Simulation summary

crystal, system, functional, remark, lower end of the Pt–Pt bond-length range [Å], maximum bond distance r_max(Pt–Pt) [Å], Pt–F(ads) bond length [Å]
clean Pt(111), "surface Pt atom (bonded to 9 Pt, and to F of the adsorbate; 0.1 Å above the adsorbate-free surface's top heavy atom; one of 2 alike) beside reacted F2 (split into 2 × F (on Pt)), 0.94 nm⁻² coverage", r2SCAN+rVV10, other products may be lower, 2.78, 2.83, 1.94